Computed values

According to DD-r2SCANH, KLiSi2O5 [P21] has an offset of the lowest direct gap above the band gap computed with DD-r²SCANH of 0.08 eV.